Computed values

We ran r2SCAN meta-GGA on zinc iridium selenide (ZnIr$_2$Se$_4$) (Fd-3m, no. 227) and found that its formation energy from the elements is -0.49 eV/atom.